Computed values

Q: What does PBEsol on HSE06 geometries give for the Cd_{Ga}–V_{P} center in 3C-GaP (charge state +1, total spin 1/2, point group approx. Cs) (remark: this charge is never the stable one)?
A: The spin population summed over all Cd atoms is 0.12 electrons, the spin population summed over all Ga atoms is 0.59 electrons and the spin population summed over all P atoms is 0.29 electrons.